First-principles data

Formula	Theory	Remark	Result
the reaction Al(C2H5)Br* → Al(C2H5)* + Br* on Al-terminated γ-TiAl(110)	rev-vdW-DF2	-	breaking Al-Br bond distance at the TS 3.34 Å; abs(ν_imag) at the TS, rigid slab 29 1/cm; net Bader charge on the adsorbate in the activated complex -0.80 e; zero-point vibrational energy correction to the forward reaction barrier 0.00 eV
*Al(CH3)2Br → *Al(CH3)2 + *Br on Al3Ta(110) (Al-terminated)	rev-vdW-DF2	-	breaking Al-Br bond distance at the TS 3.43 Å; abs(ν_imag) at the TS, rigid slab 22 1/cm; net Bader charge on the adsorbate in the activated complex -1.07 e; zero-point vibrational energy correction to the forward reaction barrier 0.00 eV
Al(CH3)2Br* → Al(CH3)2* + Br* on Mo(110)	rev-vdW-DF2	an earlier saddle may be higher; a reactant or product has no intact minimum	breaking Al-Br bond distance at the TS 3.70 Å; abs(ν_imag) at the TS, rigid slab 61 1/cm; net Bader charge on the adsorbate in the activated complex -0.38 e